LAK on r²SCAN geometries predicts that an O atom (bonded to 1 In, 1 Ga and 1 Zn at 1.81 to 2.08 Å) in reduced-density amorphous InGaZnO4 (ρ = 5.53 g cm⁻³) (pristine, quenched model 6) (remark: such values missed their lab check; a learned potential made the glass) has a quadrupole coupling C_Q of ¹⁷O of 3.64 MHz.